Simulation summary

SrY2Te4 in P2/m; AFQMC on the volume (against r2SCAN); AFQMC volume correction -2.6 %
CaCd2As2 in P-3m1; AFQMC on the volume (against r2SCAN+rVV10); AFQMC volume correction 1.0 %
LiYRuH6 in F-43m; AFQMC on the volume (against r2SCAN); AFQMC volume correction -1.6 %
Al2CS in I-42d; AFQMC on the volume (against r2SCAN); AFQMC volume correction 0.3 %
Sr3AsN in Pm-3m; AFQMC on the volume (against r2SCAN); AFQMC volume correction -0.5 %
cubic antiperovskite Ca3PN; AFQMC on the volume (against r2SCAN); AFQMC volume correction 1.0 %
CuPt-ordered GaAlAs2; AFQMC on the volume (against r2SCAN+rVV10); AFQMC volume correction 0.6 %
Cu2AlBO4 in I-4; AFQMC on the volume (against r2SCAN); AFQMC volume correction 0.6 %